DFT results

* reconstructed F-terminated a-SiO2 surface, one impact of a neutral 50 eV Ar atom, incidence normal to the surface, impact site 0.1 Å from the uppermost Si atom, passing 0.89 Å from F sitting 0.8 Å above the top and 0.10 Å from Si sitting 0.4 Å below the top, target at 0 K: r2SCAN molecular dynamics (remark: one trajectory, not a mean; a learned potential made the glass) maximum depth d_max of Ar below the topmost host atom (negative above it) -0.66 Å, r_min(projectile–F) over the trajectory 1.50 Å, r_min(projectile–O) over the trajectory 1.78 Å, r_min(projectile–Si) over the trajectory 1.54 Å, highest recoil energy among the slab's oxygen atoms 7.33 eV, highest recoil energy among the slab's silicon atoms 6.84 eV
* bare Al(100), one impact of a neutral 25 eV Ar atom, incident along the normal, on a line that passes 1.06 Å from Al at the top and 1.96 Å from Al at the top, slab at 0 K: r2SCAN molecular dynamics (remark: one trajectory, not a mean) maximum depth d_max of Ar below the topmost host atom (negative above it) 0.73 Å, r_min(projectile–Al) over the trajectory 1.66 Å, highest recoil energy among the slab's aluminum atoms 8.47 eV
* isolated h-BN monolayer, one impact of a neutral 15 eV Ar atom, incident along the normal, aimed at a point 0.1 Å from the highest B atom, on a line that passes 0.10 Å from B at the top and 1.38 Å from N at the top, slab at 0 K: PBEsol molecular dynamics (remark: not checked against measurements; one trajectory, not a mean) maximum depth d_max of Ar below the topmost host atom (negative above it) -1.10 Å, peak slab-atom recoil energy 2.30 eV